Computed values

Na2AlBC2 (#187), at 6 GPa / PET-MAD-S 1.6 (machine-learned potential) (remark: without LO-TO splitting) / top zone-centre optical mode 1037 1/cm
C11b Hf2Cu, +1.6% equibiaxial strain in (001) / r2SCAN meta-GGA (remark: without LO-TO splitting) / top zone-centre optical mode 162 1/cm
Mn5Ga3Al2 (C2/m) / r2SCAN meta-GGA (remark: doubtful: it includes the strain energy of another functional's geometry) / formation energy from the elements -0.26 eV/atom
WRuCuAl (Pmmm), at 5 GPa / WC / DOS within ~0.2 eV of E_F 0.465 states/eV per atom / mean carrier speed at the Fermi energy 5.177 10⁵ m/s